m-Hf<sub>0.5</sub>Zr<sub>0.5</sub>O<sub>2</sub> (space group P21/c) with substitutional Al at 6.25% and Gd at 6.25% of cation sites plus charge-compensating vacancies at 3.12% of O sites, zero stress, one Hf<sub>14</sub>Zr<sub>14</sub>Al<sub>2</sub>Gd<sub>2</sub>O<sub>62</sub> special quasirandom structure (SQS)
functional: r²SCAN+rVV10
remark: a more distorted form of the stress-free monoclinic phase is lower
Born effective charge Z* of Al (average): 3.29 e
Born effective charge Z* of Hf (average): 5.12 e
Born effective charge Z* of Zr (average): 5.17 e
Born effective charge Z* of Gd (average): 3.97 e
Born effective charge Z* of O (average): -2.56 e

short-circuited Pt(001)/BaTiO<sub>3</sub>(001)/Pt(001) capacitor with a tetragonal P4mm film, 25 cation planes thick, ending in TiO2, fcc Pt strained to fit the film, abrupt single-domain model, planes counted from the interface that the polarization points away from
functional: r²SCAN+rVV10
remark: not checked against measurements
out-of-plane polar cation–anion displacement δ<sub>z</sub> in cation plane 25: 0.14 Å

GeH<sub>4</sub> adsorbed on fluorinated monoclinic HfO<sub>2</sub>(001) with 7.6 bridging F per nm², molecularly adsorbed at 0.95 per nm²
functional: r²SCAN+rVV10
remark: one of several forms of this termination; the surface is metastable, as it has a lower form
energy cost of deforming the surface to its adsorbed geometry: 0.05 eV
adsorbate contribution to the deformation energy: 0.02 eV
interaction energy between the distorted adsorbate and distorted surface: -0.52 eV
ΔE<sub>c</sub>,nl on adsorption (nonlocal dispersion term): -0.20 eV
change in zero-point energy upon adsorption: 0.05 eV
maximum adsorbate vibrational wavenumber (harmonic approximation): 2214 cm^-1

MoOBr<sub>3</sub>* dissociation to MoBr<sub>3</sub>* + O* at the (110) surface of molybdenum
functional: rev-vdW-DF2
remark: a reactant or product has no intact minimum; further bonds break past the saddle
breaking Mo-O bond distance at the TS: 2.79 Å
magnitude of the imaginary vibrational wavenumber at the saddle point, slab kept rigid: 43 cm^-1
Bader charge on the adsorbate in the transition state (net): -2.06 e
ΔZPE‡ (forward): -0.01 eV